First-principles data

At the LDA+SOC level, VCrIr6 [P4/mmm] shows a magnetic moment of 0.16 Bohr magnetons per atom. At the PBEsol level, Ta3NbFe4Co4Ga4 [P-43m] shows a magnetic moment of 0.25 Bohr magnetons per atom. At the r²SCAN level, VAgCd2 [P4/mmm] (on the lattice of VCuCd2) shows a magnetic moment of 0.00 Bohr magnetons per atom. According to WC, UPd2Sn3 [P6/mmm] (remark: not the ground state) has a magnetic moment of 0.48 Bohr magnetons per atom. At the HSE06 level, LaFeSnN [P4/nmm] (spins alternating (110) planes) shows a magnetic moment of 0.00 Bohr magnetons per atom. According to r²SCAN, Co2Rh5Pt [I4/mmm] has a magnetic moment of 0.86 Bohr magnetons per atom. According to r²SCAN, Co2Ag3Cu3 [Amm2] has a magnetic moment of 0.45 Bohr magnetons per atom. At the r²SCAN level, MnNiGa4 [P4/mmm] shows a magnetic moment of 0.54 Bohr magnetons per atom.